Calculated properties

Crystal & Symmetry & System & Method & Remark & Electron work function [eV] \\
\hline
MnNi5 & - & (10-10)-cut slab, about 7 Å thick ({11-20} on the underlying hexagonal axes), with Co for the outermost Ni & r2SCAN & - & 4.17 \\
AuAgIn & - & (001)-cut slab, about 9 Å thick, with Sn for the outermost Au & HSE06 & doubtful & 4.07 \\
IrRh2Pt (110) & P4/mmm & 9.6 Å film & PBEsol & - & 5.44 \\
BaZnAlSi2 (100) & I-4m2 & 6.7 Å film & LDA & - & 3.61 \\
Zr3VIn2C2 (11-20) & P3m1 & 6.5 Å film & HSE06 & - & 3.25 \\
CaSn2 & - & (10-10) film, about 12 Å thick, with Ge for the outermost Sn & r2SCAN & doubtful & 4.34 \\
Ta2Co3Au2 (0001) & R-3m & 6.6 Å film & BEEF-vdW & - & 4.98 \\
Ti2TaNb8 (110) & C2/m & 8.6 Å film & LDA & - & 3.61 \\